Simulation summary

| Compound | Method | Remark | Result |
|---|---|---|---|
| Ta monomer at an A step (square microfacet) on Au(111) | GGA-PBEsol | the same calculation in r2SCAN+rVV10 missed its lab check on barriers; the adatom is metastable, as it's lower once it enters or rearranges the surface; it may sink or react before it hops | diffusion barrier for hops on the terrace above the step 0.075 eV; edge-diffusion activation barrier at the lower step edge (hop mechanism) 0.732 eV |
| individual Fe adatom at the Hf(0001) B-step with triangular microfacets | r2SCAN+rVV10 | this method missed its lab check on barriers; the adatom is metastable, as it's lower once it enters or rearranges the surface; functionals disagree on its spin; the slab's magnetism may be an artefact | diffusion barrier for hops on the terrace above the step 0.079 eV; edge-diffusion activation barrier at the lower step edge (hop mechanism) 0.220 eV; Ea for step descent by hopping (initial state at the upper step edge) 1.136 eV; Ehrlich–Schwoebel barrier for hopping (step-descent saddle energy minus terrace saddle energy) 1.092 eV |
| Fe monomer at an A step (square microfacet) on Cu(111) | r2SCAN+rVV10 | this method missed its lab check on barriers | diffusion barrier for hops on the terrace above the step 0.070 eV; edge-diffusion activation barrier at the lower step edge (hop mechanism) 0.277 eV; Ea for step descent by hopping (initial state at the upper step edge) 0.736 eV; Ehrlich–Schwoebel barrier for hopping (step-descent saddle energy minus terrace saddle energy) 0.690 eV; push-out barrier for step descent, from the upper edge 0.367 eV; Ehrlich–Schwöbel barrier via atomic exchange (saddle-point energy at the step minus that on the terrace) 0.322 eV |
| individual Ti adatom at the Ir(111) B-step with triangular microfacets | RPBE | the same calculation in r2SCAN+rVV10 missed its lab check on barriers | diffusion barrier for hops on the terrace above the step 0.359 eV; edge-diffusion activation barrier at the lower step edge (hop mechanism) 0.326 eV; Ea for step descent by hopping (initial state at the upper step edge) 0.603 eV; Ehrlich–Schwoebel barrier for hopping (step-descent saddle energy minus terrace saddle energy) 0.366 eV; push-out barrier for step descent, from the upper edge 0.683 eV; Ehrlich–Schwöbel barrier via atomic exchange (saddle-point energy at the step minus that on the terrace) 0.446 eV |